formula, symmetry, case, theory, remark, result
ordered Hf₀.₅Zr₀.₅O₂, Pc, "pair made of a F-on-O substitution and a Ti-on-Hf substitution, polar orthorhombic phase, Hf and Zr in alternate (001) planes, charge -1, spin 1, on the O site with 2 Hf and 1 Zr at a mean 2.11 Å, about C1 symmetry, nucleus: F with 1 Ti at 2.19 Å, 1 Hf at 2.23 Å, 1 Zr at 2.24 Å and 1 O at 2.47 Å, part of the defect, 2.19 Å from the atom with the most spin", DD-PBE0 on HSE06 geometries, -, ¹⁹F isotropic hyperfine interaction A_iso -3.34 MHz; anisotropic ¹⁹F hyperfine constant b (A∥ = a + 2b) -3.22 MHz; Voronoi spin population of the atom 0.034 electrons
4H-carborundum, P6₃mc, "pair made of a Ti-on-Si substitution and F at an interstitial site, 4H polytype, charge 0, spin 1/2, on the quasi-cubic site of Si, about Cs symmetry, nucleus: F with 1 C at 1.43 Å and 1 Ti at 1.87 Å, part of the defect, 1.87 Å from the atom with the most spin", PBEsol on HSE06 geometries, "this charge is never the stable one; rough, as it's sensitive to the k-mesh; in a test radical the isotropic part was over 25% off the all-electron value", ¹⁹F isotropic hyperfine interaction A_iso 19.6 MHz; anisotropic ¹⁹F hyperfine constant b (A∥ = a + 2b) 5.26 MHz